When BaCa2MgO (P4/mmm) (on the lattice of BaSr2MgO) is calculated with PBEsol, the density of electronic states g(E) within roughly 0.2 eV on either side of the Fermi level is 0.642 states/eV per atom.
Experimentally, unstrained YSi2 (phase not stated) has a band gap of 0 eV (metallic, no gap). We ran LDA on YSi2 (P6/mmm) (ε_[1-100] = +3.6%, uniaxial) and found that its computed electronic band gap is 0.00 eV.
We ran r2SCAN on GaBaGe (P-6m2) (in the unit cell of BaAuGe) and found that its product of resistivity and electron mean free path in the ab plane is 14.76 10⁻¹⁶ Ω m² and its ρ0λ along c is 44.26 10⁻¹⁶ Ω m².
When BiNi4In4Sb3 (P-43m) is calculated with HSE06, the density of electronic states g(E) within roughly 0.4 eV on either side of the Fermi level is 0.339 states/eV per atom, the ω_max(Γ) of the simulation cell is 184.4 cm-1 and the E_mix (ref. InNiSb and InNiBi, both F-43m) is 3.263 meV/atom.
When Zn4CdSe3Te2 (R3m) is calculated with PET-MAD-S 1.6 (machine-learned potential), the volume is 26.1 Å³/atom.
When GaBNAs (P-6m2) is calculated with LDA (remark: doubtful: the gap is so narrow that the bands may be inverted), the hole conductivity effective mass (directional harmonic mean) is 0.176 m_0.
We ran PET-OMat-S (machine-learned potential) on B2 AlCo (+1.5% [001]/[110] shear strain) (remark: without LO-TO splitting) and found that its maximum zone-center phonon frequency (no LO-TO splitting) is 337 cm-1.
When InCsS2 (R-3m) is calculated with PBEsol, the E_f is -0.90 eV/atom.
We ran PET-OMAD-S (machine-learned potential) on LiAgGa2Te4 (I-4) and found that its E_f is -0.40 eV/atom.
When 2H-SiC (P63mc) (+4.5% [1-100]/[0001] shear strain) is calculated with EDIP (force field), the strain energy is 9.210 meV/atom and the shear stress is 6.231 GPa.
When AgYSe2 (P-421m) is calculated with TASK, the hole conductivity effective mass (directional harmonic mean) is 0.593 m_0.
When AuRh2Zr (P4/mmm) is calculated with PET-OMat-S (machine-learned potential), the lowest optical phonon frequency at Γ (imaginary shown as negative) is 120.8 cm-1.
When Al2In2NSb3 (Pmm2) is calculated with PBEsol, the E_f is 0.04 eV/atom.
We ran PBEsol on AuPd2Hf (I4/mmm) and found that its E_f is -0.78 eV/atom.
We ran PET-OMat-S (machine-learned potential) on PbCd3Se4 (Pm-3m) and found that its polycrystalline shear modulus in the Voigt-Reuss-Hill approximation is 26.63 GPa, its VRH Young's modulus is 68.50 GPa, its ω_max(Γ) of the simulation cell is 133.7 cm-1, its Poisson's ratio from the Hill-averaged bulk and shear moduli is 0.286, its isotropic aggregate VP is 3.554 km/s and its isotropic aggregate VS is 1.944 km/s.
We ran PBEsol on Ti2CuCo (Imm2) (remark: without LO-TO splitting) and found that its maximum zone-center phonon frequency (no LO-TO splitting) is 295 cm-1.
When Al2Cd2CaSe6 (P1) (in the unit cell of CaMg2Al2Se6) is calculated with r2SCAN, the computed electronic band gap is 2.22 eV.
When FeCuI4 (I-4) is calculated with r2SCAN (remark: not the ground state), the net magnetization is 0.83 Bohr magnetons per atom.
We ran r2SCAN on Ag4Mg2La (I4/mmm) and found that its E_f is -0.27 eV/atom.
In experiments on unstrained SnS (orthorhombic, Pnma), the smallest direct gap is 1.3 eV. We ran PBEsol on SnS (Pnma) (ε_[001] = +2.4%, uniaxial) and found that its computed smallest valence-to-conduction band gap at the same k-point is 0.704 eV.
When ScSrPO (Pmc21) is calculated with SG4, the bulk modulus K is 54 GPa.
When Ga3AlPBiAs2 (Pm) is calculated with r2SCAN, the E_f is -0.35 eV/atom.
We ran AM05 on CdHg4Se2Te3 (R3m) and found that its volume is 32.6 Å³/atom.
We ran PBEsol+D3 on I4Br3F (Imm2) (remark: doubtful: it relaxed to a cell whose proportions differ from the given one's by over 8%) and found that its volume is 30.1 Å³/atom.